Formula & Symmetry & Case & Functional & Remark & Result \\
\hline
antipolar orthorhombic Pbca ZrO2 with a gadolinium cation fraction of 6.25% and a compensating oxygen-vacancy concentration of 1.56% of O sites & - & epitaxially strained to the (111) plane of the polar phase at -1% biaxial strain, in its own lowest-energy orientation, single Zr30Gd2O63 SQS & HSE06 on r2SCAN+rVV10 geometries & not checked against measurements; 4f levels left out & HOMO offset relative to the polar Pca2_1 film, with levels aligned at the anions -0.10 eV; conduction band edge relative to that of the polar Pca21 film, with levels aligned at the anions -0.30 eV \\
sellaite (magnesium difluoride) & - & point defect S_F & HSE & the carriers may be the host's own; a charge may not be stable; the host's gap may be too narrow; not checked against measurements & trap level E_t − E_v (4+/3+) 0.69 eV; trap depth E_c − E_t (4+/3+) 8.77 eV \\
alpha-quartz SiO2 & P3221 & Al on Si's site next to interstitial H, charge +1, spin 1/2, about C1 symmetry, nucleus: Si with 4 O at 1.59 to 1.67 Å, 1.67 Å from the atom with the most spin & HSE & HSE06, which gave the structure, may spread the hole too far; the isotropic part lacks core polarization & ²⁹Si isotropic hyperfine coupling constant 24.4 MHz; anisotropic ²⁹Si hyperfine constant b (A∥ = a + 2b) -0.52 MHz \\
Ag & Fm-3m & In-Pt pair (In on Ag's site and Pt on Ag's site), 108-site supercell & PBEsol on rescaled r2SCAN geometries & the same calculation in r2SCAN missed its lab check on indium's pairs in Cu and Ag & maximum binding energy among the configurations examined (attraction positive) 0.113 eV \\